r2SCAN+rVV10 run on K2ZrSi3O9 [P63/m] finished: volumetric mass density = 3.15 g/cm3, decomposition energy ΔEd (compound minus competing phases) = -5 meV atom⁻¹, cohesive energy Ec = 6.29 eV/atom; vs observed: density = 3.1 g/cm³ (wadeite, single crystal, natural mineral, minor Ti and Na)